First-principles data

Q: What does DFT (r2SCAN) give for Zr3TiPb2C2 (space group P3m1)?
A: The magnetization M is 0.00 Bohr magnetons per atom.

Q: What does DFT (r2SCAN) give for NiZn3 (space group I4/mmm)?
A: The magnetization M is 0.00 Bohr magnetons per atom.

Task: estimate the DFT (r2SCAN) result for rock salt yttrium arsenide (space group Fm-3m).
Answer: magnetization M 0.00 Bohr magnetons per atom

Task: estimate the DFT (r2SCAN) result for CaBC5 (space group Amm2).
Answer: magnetization M 0.00 Bohr magnetons per atom

Q: What does DFT (r2SCAN) give for LiY2Pb6 (space group Fm-3m)?
A: The magnetization M is 0.00 Bohr magnetons per atom.

Q: What does DFT (r2SCAN) give for VOsP (space group Pnma)?
A: The magnetization M is 0.00 Bohr magnetons per atom.

Task: estimate the r2SCAN+rVV10 result for CsTaSeF4 (space group P4/m).
Answer: magnetization M 0.00 Bohr magnetons per atom

Q: What does r2SCAN+D4 give for ZnGeCl4 (space group P21/m)?
A: The magnetization M is 0.00 Bohr magnetons per atom.

Task: estimate the DFT (r2SCAN) result for Sr7Cl2F12 (space group P-6).
Answer: magnetization M 0.00 Bohr magnetons per atom

Task: estimate the r2SCAN+rVV10 result for KCu2NbS4 (space group Ama2).
Answer: magnetization M 0.00 Bohr magnetons per atom

Q: What does DFT (r2SCAN) give for NaYRuH6 (space group F-43m)?
A: The magnetization M is 0.00 Bohr magnetons per atom.

Q: What does DFT (r2SCAN) give for VReO6 (space group R3)?
A: The magnetization M is 0.00 Bohr magnetons per atom.

Task: estimate the DFT (r2SCAN) result for NbRuOsGa (space group F-43m).
Answer: magnetization M 0.00 Bohr magnetons per atom

Q: What does DFT (r2SCAN) give for RbYbBr3 (space group Pnma)?
A: The magnetization M is 0.00 Bohr magnetons per atom.

Q: What does DFT (r2SCAN) give for Li2TiO3 (space group Immm)?
A: The magnetization M is 0.00 Bohr magnetons per atom.

Task: estimate the HSE06+D3 result for Zn3In2Te6 (space group R3).
Answer: magnetization M 0.00 Bohr magnetons per atom

Task: estimate the r2SCAN+rVV10 result for Cu2HgF8 (space group I422).
Answer: magnetization M 0.00 Bohr magnetons per atom

Task: estimate the DFT (r2SCAN) result for HoCuPF (space group P4/nmm) (remark: 4f moments left out).
Answer: magnetization M 0.00 Bohr magnetons per atom

Task: estimate the DFT (r2SCAN) result for SrPbO2 (space group R-3m).
Answer: magnetization M 0.00 Bohr magnetons per atom

Q: What does DFT (r2SCAN) give for GaAl4GeSb4 (space group I-4)?
A: The magnetization M is 0.00 Bohr magnetons per atom.

Task: estimate the rev-vdW-DF2 result for PbICl (lead chloride iodide) (space group Cmcm).
Answer: magnetization M 0.00 Bohr magnetons per atom

Q: What does r2SCAN+rVV10 give for SbSCl (antimony sulfochloride) (space group Pnma)?
A: The magnetization M is 0.00 Bohr magnetons per atom.

Q: What does hybrid DFT (HSE06) give for SrY2O4 (strontium yttrium oxide) (space group Pnma)?
A: The magnetization M is 0.00 Bohr magnetons per atom.

Task: estimate the r2SCAN+rVV10 result for Li2MgH4 (space group Imma).
Answer: magnetization M 0.00 Bohr magnetons per atom